| crystal | space group | system | theory | remark | result |
|---|---|---|---|---|---|
| Ba4HfZrSi4O16 | P4 | - | DFT-LDA | - | calculated bandgap energy 4.32 eV |
| Sc2MnSe4 | I41/amd | Sb substituting for Mn, 1 in 4 | GGA-PBE | doubtful: the moment doesn't fit the electron count, so bands are partly filled on this k-mesh | net μ_spin per cell 14.57 Bohr magnetons; highest spin magnetic moment among all atomic sites 4.229 Bohr magnetons |
| scandium cobalt silicide ScCoSi | Pnma | (010) facet, slab thickness = 7.9 Å | GGA-PBE | doubtful: it includes the strain energy of another functional's geometry | E_surf 2.22 J/m² |
| titanium tin selenide TiSnSe4 | P2/m | - | DFT-LDA | - | density of electronic states g(E) within roughly 0.2 eV on either side of the Fermi level 0.313 states/eV per atom |